Calculated properties

crystal; system; functional; remark; share of the named motion in the band [%]
α-cristobalite SiO2(101) with 2.4 OSiMe3 and 2.4 OH per nm²; "band of the bend of OH bonded to Si (mixed with the rock of CH3 bonded to Si; 2 modes per cell) at the reacting site before the step O-H* + HfCl4 → O-HfCl3* + HCl, 1.6 nm² cell"; r2SCAN+rVV10; one of several forms of this termination; 56
AlN(10-10) with NH2 and H coadsorbed one per site on all first-layer Al and N atoms respectively; "band of the bend of NH bonded to Al and Hf (mixed with the antisymmetric Al-N stretch of NH bonded to three Al; the lower in wavenumber of 2 such; one mode per cell) at the reacting site before the step N-H* + N-Hf(NH2)3* → (N)2Hf(NH2)2* + NH3 (earlier: HfCl4 binds at N-H and loses Cl as HCl, then NH3 replaces the grafted group's Cl with NH2, releasing HCl (three times)), supercell cross-section 0.9 nm²"; r2SCAN+rVV10; less sure, as it couples to atoms that were held; 30
hydroxyl-terminated monoclinic HfO2(-111) with 2.3 terminal and 2.3 bridged OH per nm²; "band of the skeletal bend at Mo bonded to five F and two O (mixed with the skeletal bend at Hf bonded to F and six O; the lower in wavenumber of 2 such; one mode per cell) at the reacting site after the step O-H* + MoF6 → O-MoF5* + HF, supercell cross-section 1.3 nm²"; r2SCAN+rVV10; "other bonds also changed, which the equation doesn't show; the product may have lower forms; less sure, as it couples to atoms that were held"; 55
Si(100)-(2×1), with one H on each dimer atom; "band of the skeletal bend at C bonded to three C and N (mixed with the rock of CH3 bonded to C; skeletal bend at Mo bonded to three N and Si; the higher in wavenumber of 2 such; one mode per cell) at the reacting site after the step Si-H* + Mo(NtBu)2(NMe2)2 → Si-Mo(NtBu)2(NMe2)* + HNMe2, 1.2 nm² cell"; r2SCAN+rVV10; the product may have lower forms; 44